DFT results

compound	space group	case	method	result
SnCu2Cs2Se4	Ibam, no. 72	temperature: 300	Boltzmann equation in PET-MAD, on a structure that the potential relaxed and DFT didn't	mean width of the phonons, as a share of their frequency, at 300 K by the Boltzmann equation in a learned potential 17.10 %
BiAuCs2	Cmcm, no. 63	temperature: 300	Boltzmann equation in PET-MAD, on a structure that the potential relaxed and DFT didn't	mean width of the phonons, as a share of their frequency, at 300 K by the Boltzmann equation in a learned potential 5.94 %
MnCs4O4	C2, no. 5	temperature: 300	Boltzmann equation in PET-OMat, on a structure that the potential relaxed and DFT didn't	mean width of the phonons, as a share of their frequency, at 300 K by the Boltzmann equation in a learned potential 17.90 %
InTl3Se3	P-1, no. 2	temperature: 300	Boltzmann equation in PET-MAD, on a structure that the potential relaxed and DFT didn't	mean width of the phonons, as a share of their frequency, at 300 K by the Boltzmann equation in a learned potential 12.60 %
SrNaI3	R3c, no. 161	temperature: 300	Boltzmann equation in PET-MAD, on a structure that the potential relaxed and DFT didn't	mean width of the phonons, as a share of their frequency, at 300 K by the Boltzmann equation in a learned potential 6.00 %
Ta2Au3Cu3Se8	R3m, no. 160	temperature: 300	Boltzmann equation in PET-MAD, on a structure that the potential relaxed and DFT didn't	mean width of the phonons, as a share of their frequency, at 300 K by the Boltzmann equation in a learned potential 10.08 %
SnCdHg2Cs2Te6	C2/c, no. 15	temperature: 300	Boltzmann equation in PET-MAD, on a structure that the potential relaxed and DFT didn't	mean width of the phonons, as a share of their frequency, at 300 K by the Boltzmann equation in a learned potential 13.70 %
lithium scandium oxide	I41/amd, no. 141	temperature: 300	Boltzmann equation in PET-MAD, on a structure that the potential relaxed and DFT didn't	mean width of the phonons, as a share of their frequency, at 300 K by the Boltzmann equation in a learned potential 11.56 %
Tl4GeTe4	P-43m	temperature: 300	Boltzmann equation in PET-MAD, on a structure that the potential relaxed and DFT didn't	mean width of the phonons, as a share of their frequency, at 300 K by the Boltzmann equation in a learned potential 17.91 %
AuZnAgSiTe4	I-4, no. 82	temperature: 300	Boltzmann equation in PET-MAD, on a structure that the potential relaxed and DFT didn't	mean width of the phonons, as a share of their frequency, at 300 K by the Boltzmann equation in a learned potential 10.16 %
hafnium pentatelluride	Cmcm, no. 63	temperature: 300	Boltzmann equation in PET-MAD, on a structure that the potential relaxed and DFT didn't	mean width of the phonons, as a share of their frequency, at 300 K by the Boltzmann equation in a learned potential 2.09 %; share of the lattice thermal conductivity that is tunnelling between modes at 300 K by the Boltzmann equation in a learned potential 4.75 %; share of the heat-carrying phonons' scattering that is by four-phonon collisions at 300 K by the Boltzmann equation in a learned potential 12.8 %; free path beyond which half of the heat is carried at 300 K by the Boltzmann equation in a learned potential 15.9 nm
Tl3GeTe3	R-3	temperature: 300	Boltzmann equation in PET-MAD, on a structure that the potential relaxed and DFT didn't	mean width of the phonons, as a share of their frequency, at 300 K by the Boltzmann equation in a learned potential 8.39 %
Cr3Fe2Ag4Li3O16	Cm, no. 8	temperature: 300	Boltzmann equation in PET-OMat, on a structure that the potential relaxed and DFT didn't	mean width of the phonons, as a share of their frequency, at 300 K by the Boltzmann equation in a learned potential 48.65 %
CuKCl4	P21/c, no. 14	temperature: 300	Boltzmann equation in PET-MAD, on a structure that the potential relaxed and DFT didn't	mean width of the phonons, as a share of their frequency, at 300 K by the Boltzmann equation in a learned potential 30.60 %
Rb2Si2Te2S3	P213, no. 198	temperature: 300	Boltzmann equation in PET-MAD, on a structure that the potential relaxed and DFT didn't	mean width of the phonons, as a share of their frequency, at 300 K by the Boltzmann equation in a learned potential 13.84 %
CrFeO3	R3c, no. 161	temperature: 300	Boltzmann equation in PET-OMat, on a structure that the potential relaxed and DFT didn't	mean width of the phonons, as a share of their frequency, at 300 K by the Boltzmann equation in a learned potential 1.05 %; share of the lattice thermal conductivity that is tunnelling between modes at 300 K by the Boltzmann equation in a learned potential 1.50 %; share of the heat-carrying phonons' scattering that is by four-phonon collisions at 300 K by the Boltzmann equation in a learned potential 3.4 %; free path beyond which half of the heat is carried at 300 K by the Boltzmann equation in a learned potential 57.5 nm
HgCs2GeSe4	C2/c, no. 15	temperature: 300	Boltzmann equation in PET-MAD, on a structure that the potential relaxed and DFT didn't	mean width of the phonons, as a share of their frequency, at 300 K by the Boltzmann equation in a learned potential 11.19 %
Ag2Te5	C2	temperature: 300	Boltzmann equation in PET-MAD, on a structure that the potential relaxed and DFT didn't	mean width of the phonons, as a share of their frequency, at 300 K by the Boltzmann equation in a learned potential 16.68 %
Mg3Ni2Mn3O8	R-3m	temperature: 300	Boltzmann equation in PET-OMat, on a structure that the potential relaxed and DFT didn't	mean width of the phonons, as a share of their frequency, at 300 K by the Boltzmann equation in a learned potential 2.28 %; share of the lattice thermal conductivity that is tunnelling between modes at 300 K by the Boltzmann equation in a learned potential 8.15 %; share of the heat-carrying phonons' scattering that is by four-phonon collisions at 300 K by the Boltzmann equation in a learned potential 8.0 %; free path beyond which half of the heat is carried at 300 K by the Boltzmann equation in a learned potential 35.6 nm
Cs3Se2S	P-62m	temperature: 300	Boltzmann equation in PET-MAD, on a structure that the potential relaxed and DFT didn't	mean width of the phonons, as a share of their frequency, at 300 K by the Boltzmann equation in a learned potential 7.80 %
Be3HgBr8	Cc, no. 9	temperature: 300	Boltzmann equation in PET-MAD, on a structure that the potential relaxed and DFT didn't	mean width of the phonons, as a share of their frequency, at 300 K by the Boltzmann equation in a learned potential 10.60 %
YReB2	Pnma	temperature: 300	Boltzmann equation in PET-MAD, on a structure that the potential relaxed and DFT didn't	mean width of the phonons, as a share of their frequency, at 300 K by the Boltzmann equation in a learned potential 0.75 %; share of the lattice thermal conductivity that is tunnelling between modes at 300 K by the Boltzmann equation in a learned potential 0.60 %; share of the heat-carrying phonons' scattering that is by four-phonon collisions at 300 K by the Boltzmann equation in a learned potential 3.7 %; free path beyond which half of the heat is carried at 300 K by the Boltzmann equation in a learned potential 99.5 nm
MgK2SiO4	Pca21, no. 29	temperature: 300	Boltzmann equation in PET-MAD, on a structure that the potential relaxed and DFT didn't	mean width of the phonons, as a share of their frequency, at 300 K by the Boltzmann equation in a learned potential 15.50 %
Ag2LiRb3Si3Te9	P213, no. 198	temperature: 300	Boltzmann equation in PET-MAD, on a structure that the potential relaxed and DFT didn't	mean width of the phonons, as a share of their frequency, at 300 K by the Boltzmann equation in a learned potential 8.67 %
Sr4Si4C3	P21, no. 4	temperature: 300	Boltzmann equation in PET-MAD, on a structure that the potential relaxed and DFT didn't	mean width of the phonons, as a share of their frequency, at 300 K by the Boltzmann equation in a learned potential 4.36 %; share of the lattice thermal conductivity that is tunnelling between modes at 300 K by the Boltzmann equation in a learned potential 29.81 %; share of the heat-carrying phonons' scattering that is by four-phonon collisions at 300 K by the Boltzmann equation in a learned potential 13.4 %; free path beyond which half of the heat is carried at 300 K by the Boltzmann equation in a learned potential 9.0 nm
VCuCs2O4	C2/m, no. 12	temperature: 300	Boltzmann equation in PET-MAD, on a structure that the potential relaxed and DFT didn't	mean width of the phonons, as a share of their frequency, at 300 K by the Boltzmann equation in a learned potential 9.00 %
RbBa2MnO5	I4/mcm	temperature: 300	Boltzmann equation in PET-OMat, on a structure that the potential relaxed and DFT didn't	mean width of the phonons, as a share of their frequency, at 300 K by the Boltzmann equation in a learned potential 14.28 %
vanadium difluoride	Pnma, no. 62	temperature: 300	Boltzmann equation in PET-OMat, on a structure that the potential relaxed and DFT didn't	mean width of the phonons, as a share of their frequency, at 300 K by the Boltzmann equation in a learned potential 1.10 %; share of the lattice thermal conductivity that is tunnelling between modes at 300 K by the Boltzmann equation in a learned potential 2.00 %; share of the heat-carrying phonons' scattering that is by four-phonon collisions at 300 K by the Boltzmann equation in a learned potential 11.0 %; free path beyond which half of the heat is carried at 300 K by the Boltzmann equation in a learned potential 30.3 nm
MgAgSb	I-4c2	temperature: 300	Boltzmann equation in PET-MAD, on a structure that the potential relaxed and DFT didn't	mean width of the phonons, as a share of their frequency, at 300 K by the Boltzmann equation in a learned potential 10.74 %
Cd2AsI	I-42d, no. 122	temperature: 300	Boltzmann equation in PET-MAD, on a structure that the potential relaxed and DFT didn't	mean width of the phonons, as a share of their frequency, at 300 K by the Boltzmann equation in a learned potential 8.23 %
silver(I) perrhenate	I41/a, no. 88	temperature: 300	Boltzmann equation in PET-MAD, on a structure that the potential relaxed and DFT didn't	mean width of the phonons, as a share of their frequency, at 300 K by the Boltzmann equation in a learned potential 8.64 %
nickel monoxide	Fm-3m, no. 225	temperature: 300, grain: 20	Boltzmann equation in PET-OMat, on a structure that the potential relaxed and DFT didn't	mean width of the phonons, as a share of their frequency, at 300 K by the Boltzmann equation in a learned potential 2.22 %; share of the lattice thermal conductivity that is tunnelling between modes at 300 K by the Boltzmann equation in a learned potential 0.57 %; share of the heat-carrying phonons' scattering that is by four-phonon collisions at 300 K by the Boltzmann equation in a learned potential 12.9 %; free path beyond which half of the heat is carried at 300 K by the Boltzmann equation in a learned potential 191.7 nm